First-principles data

We ran binary-encounter-Bethe (BEB) theory on G0W0 levels//ωB97X-D3(BJ) on gaseous MgS (name: magnesium monosulfide) (remark: not checked against measurements) and found that its peak position of the electron-impact ionization cross section is 42 eV.
We ran binary-encounter-Bethe (BEB) theory on G0W0 levels//ωB97X-D3(BJ) on gaseous HCHO (name: formaldehyde) (remark: not checked against measurements) and found that its peak position of the electron-impact ionization cross section is 88 eV.
We ran binary-encounter-Bethe (BEB) theory on G0W0 levels//ωB97X-D3(BJ) on gaseous InBr3(NHMe2) (name: tribromo(dimethylamine)indium) (remark: not checked against measurements) and found that its peak position of the electron-impact ionization cross section is 67 eV.